Q: What does r2SCAN+rVV10 give for Cmcm CaAg(010) on C2/m MgV2O6(001) (remark: this method failed a lab check: work of separation)?
A: The work of separation is 1.92 J/m².